DFT results

* ScFe2SiC (space group No. 63): r²SCAN maximum magnetic moment on an individual atom 1.62 Bohr magnetons, magnetization 0.00 T, absolute spin polarisation at the Fermi level 0.00 %, E(lowest non-FM order) − E(FM) -81.5 meV per magnetic atom
* V2MnFe (space group No. 225): r²SCAN maximum magnetic moment on an individual atom 2.89 Bohr magnetons, magnetization 0.22 T, absolute spin polarisation at the Fermi level 54 %
* Mo2Ni3P (space group No. 166): r²SCAN (remark: the magnetic order is undecided) maximum magnetic moment on an individual atom 0.42 Bohr magnetons, magnetization 0.23 T, absolute spin polarisation at the Fermi level 15 %, E(lowest non-FM order) − E(FM) 4 meV per magnetic atom